Computed values

Formula & Symmetry & System & Method & Remark & Result \\
\hline
HfRhSi & P$\bar{6}$2m & - & SCAN & - & mean density of states in a window of roughly ±0.4 eV centred on E$_{F}$ 0.483 states/eV per atom \\
ReMo₂WS₈ & #25 & - & r2SCAN & - & mean density of states in a window of roughly ±0.4 eV centred on E$_{F}$ 0.228 states/eV per atom \\
Ba$_{2}$MnFeO$_{6}$ & P4/mmm & substitutional F impurity at the O site (next to 2 Mn), 16.7% F doping & PBEsol & - & mean density of states in a window of roughly ±0.4 eV centred on E$_{F}$ 0.267 states/eV per atom; spin polarization near E$_{F}$ 5.76 %; total spin moment per cell 7.48 Bohr magnetons \\
CrB & Cmcm & - & PBEsol & - & mean density of states in a window of roughly ±0.4 eV centred on E$_{F}$ 0.676 states/eV per atom \\
full-Heusler Co$_{2}$FeAl & - & neutral Al vacancy, 32-atom supercell & PBEsol & - & mean density of states in a window of roughly ±0.4 eV centred on E$_{F}$ 0.493 states/eV per atom; total spin moment per cell 37.2 Bohr magnetons; maximum local spin moment 2.671 Bohr magnetons \\
Sn$_{3}$Si$_{4}$ & R3m & - & r2SCAN & doubtful & mean density of states in a window of roughly ±0.4 eV centred on E$_{F}$ 0.127 states/eV per atom \\
NbMoS$_{4}$ & P$\bar{6}$m2 & neutral Mo vacancy, 24-atom supercell & PBE+D3(BJ) & - & mean density of states in a window of roughly ±0.4 eV centred on E$_{F}$ 0.713 states/eV per atom \\
Si$_{3}$C & P$\bar{4}$m2 & substitutional As impurity at the Si site (next to 4 Si), +1.2% biaxial strain in the (001) plane, 1/24 doping & GFN1-xTB (tight binding) & - & mean density of states in a window of roughly ±0.4 eV centred on E$_{F}$ 0.129 states/eV per atom \\
TaWS2Se2 & P3m1 & Br substituting for Se (next to 3 W), 1 in 8 & LDA & doubtful: the average over energy may be far from the value at the Fermi level itself, and can even change the other way & mean density of states in a window of roughly ±0.4 eV centred on E$_{F}$ 0.374 states/eV per atom \\
Li2Zn & Cm & - & PBE+D3(BJ) & - & mean density of states in a window of roughly ±0.4 eV centred on E$_{F}$ 0.375 states/eV per atom \\
IrPtNi$_{2}$Si$_{4}$ & Pm & - & PBE & - & mean density of states in a window of roughly ±0.4 eV centred on E$_{F}$ 0.263 states/eV per atom \\
In$_{3}$GaN$_{2}$As$_{2}$ & P$\bar{4}$m2 & - & PBE+D3 & - & mean density of states in a window of roughly ±0.4 eV centred on E$_{F}$ 0.168 states/eV per atom \\
Pd & Fm$\bar{3}$m & Pt substitutional, on 1 of 27 sublattice sites & PBE & doubtful & mean density of states in a window of roughly ±0.4 eV centred on E$_{F}$ 1.565 states/eV per atom \\
WN & P63/mmc & Sb substituting for W (site 2 of 2), 1 in 16 & PBEsol & - & mean density of states in a window of roughly ±0.4 eV centred on E$_{F}$ 0.354 states/eV per atom \\
TiGeSi & Imm2 & Al substituting for Ge, 20% Al & rev-vdW-DF2 & - & mean density of states in a window of roughly ±0.4 eV centred on E$_{F}$ 0.599 states/eV per atom \\
W$_{3}$Ge$_{2}$Si$_{4}$ & Fmm2 & neutral W vacancy (next to 2 Ge and 8 Si), 27-atom supercell & r2SCAN & - & mean density of states in a window of roughly ±0.4 eV centred on E$_{F}$ 0.160 states/eV per atom \\
HfZr$_{2}$CN$_{2}$ & P3m1 & neutral Hf vacancy, 24-atom supercell & PBEsol & - & mean density of states in a window of roughly ±0.4 eV centred on E$_{F}$ 0.192 states/eV per atom \\
NiAs-type PtSn & - & neutral O in an interstitial position, 32-atom supercell & PBE & - & mean density of states in a window of roughly ±0.4 eV centred on E$_{F}$ 0.377 states/eV per atom \\
KBi2 & I41/amd & - & PBEsol & doubtful & mean density of states in a window of roughly ±0.4 eV centred on E$_{F}$ 0.461 states/eV per atom \\
lautite (CuAsS) & Pnma & neutral S vacancy, 24-atom supercell & r2SCAN & - & mean density of states in a window of roughly ±0.4 eV centred on E$_{F}$ 0.077 states/eV per atom \\
Hf$_{4}$Se$_{3}$Te$_{5}$ & P3m1 & substitutional I impurity at the Te site (site 1 of 5), on 1 of 15 sublattice sites & vdW-DF-cx & - & mean density of states in a window of roughly ±0.4 eV centred on E$_{F}$ 0.271 states/eV per atom \\
NbMoGe$_{2}$Si$_{2}$ & Pm & - & rSCAN & - & mean density of states in a window of roughly ±0.4 eV centred on E$_{F}$ 0.314 states/eV per atom \\
SnGe$_{2}$ & P3m1 & neutral Sn vacancy (site 2 of 2), 24-atom supercell & TPSS & - & mean density of states in a window of roughly ±0.4 eV centred on E$_{F}$ 0.235 states/eV per atom \\
GaSbP$_{6}$ & R3m & substitutional Pb impurity at the Ga site, at a (0001) biaxial strain of +2% (ordered structure's axes), site fraction 1/4 & PBEsol & - & mean density of states in a window of roughly ±0.4 eV centred on E$_{F}$ 0.221 states/eV per atom \\